Computed values

According to hybrid DFT (HSE06), a substitutional molybdenum impurity at the strontium site (MoSr) in strontium copper oxide SrCu2O3 (Cmmm) (substitution level 1/6) has a density of states within about 0.4 eV of the Fermi level of 0.071 states/eV per atom, a spin polarisation near the Fermi level of -15.62 % and a largest spin moment on one atom of 1.293 μB.

According to DFT (r2SCAN), the barium rhenium fluoride BaReF6 (R-3m) has a theoretical band gap of 2.61 eV.

At the hybrid DFT (HSE06) level, the cesium magnesium iron hydride Cs2MgFeH6 (P-3m1) shows a formation energy of -0.26 eV/atom.

At the DFT-PBEsol level, the Ti-Ni-Al compound TiNiAl2 (P4/mmm) shows a density of states within about 0.2 eV of the Fermi level of 0.507 states/eV per atom and a mean Fermi velocity of 3.799 10⁵ m/s.